1. AuIrTe2 (R-3m, No. 166): r2SCAN+rVV10 energy offset between the first and second valence bands 0.00 eV
2. K3Pr2AcS6 (C2/m, No. 12): r2SCAN+rVV10 energy offset between the first and second valence bands 0.00 eV
3. Cs2RbNbTe4 (I-42m, No. 121): r2SCAN+rVV10 energy offset between the first and second valence bands 0.00 eV
4. K2HfH6 (P-62m, No. 189): r2SCAN energy offset between the first and second valence bands 0.17 eV
5. BiRhTe (P213): r2SCAN energy offset between the first and second valence bands 0.42 eV
6. CuAu-ordered Ga0.5Al0.5N: r2SCAN energy offset between the first and second valence bands 0.00 eV
7. CdAlSbS (R3m, No. 160): r2SCAN+rVV10 energy offset between the first and second valence bands 0.00 eV
8. ordered Ba0.5Sr0.5Te (R-3m, No. 166): r2SCAN+rVV10 energy offset between the first and second valence bands 0.00 eV
9. ThWO4(TeO3) (P21/c, No. 14): r2SCAN energy offset between the first and second valence bands 0.19 eV
10. Cd2SbP2I (C2/c, No. 15): r2SCAN+rVV10 energy offset between the first and second valence bands 0.05 eV
11. PbCl6F2 (P-1, No. 2): r2SCAN+rVV10 energy offset between the first and second valence bands 0.22 eV
12. SrYCuTe2Se (Cmcm, No. 63): r2SCAN+rVV10 energy offset between the first and second valence bands 0.00 eV
13. K2NaInCl6 (P21/c, No. 14): r2SCAN+rVV10 energy offset between the first and second valence bands 0.00 eV
14. C22H28Cd2Cl2N4O6 (P-1, No. 2): r2SCAN+rVV10 energy offset between the first and second valence bands 0.06 eV
15. RbLiMoO4 (Cc): r2SCAN energy offset between the first and second valence bands 0.00 eV
16. K3Pr2AcO6 (C2/m, No. 12): r2SCAN energy offset between the first and second valence bands 0.03 eV
17. BaTeF6 (Fdd2, No. 43): r2SCAN energy offset between the first and second valence bands 0.00 eV
18. Cs2La4Cu4S9 (C2/m, No. 12): r2SCAN+rVV10 energy offset between the first and second valence bands 0.07 eV
19. Cd3Se2S (Cc, No. 9): r2SCAN+rVV10 energy offset between the first and second valence bands 0.00 eV
20. Rb2LiGaCl6 (P-3m1, No. 164): r2SCAN+rVV10 energy offset between the first and second valence bands 0.10 eV
21. In2SiClF5 (I4mm, No. 107): r2SCAN energy offset between the first and second valence bands 0.00 eV
22. C18H16ClN3O2 (P-1): r2SCAN+rVV10 energy offset between the first and second valence bands 0.32 eV
23. Cs2K4Mg2O5 (C2/m, No. 12): r2SCAN energy offset between the first and second valence bands 0.00 eV
24. K2NaZnB5O10 (C2/c, No. 15): r2SCAN energy offset between the first and second valence bands 0.00 eV